First-principles data

diamond cubic Si (Fd-3m), Zn on Si's site next to interstitial Fe, charge 0, spin 2, about Cs symmetry, nucleus: Si with 4 Si at 2.36 to 2.40 Å and 1 Fe at 2.91 Å, 2.91 Å from the atom with the most spin, mean of 2 alike by DFT-HSE06 (remark: the isotropic part lacks core polarization) → ²⁹Si isotropic hyperfine coupling constant -6.49 MHz, anisotropic HF interaction constant b for ²⁹Si (defined by A∥ = a + 2b) -0.57 MHz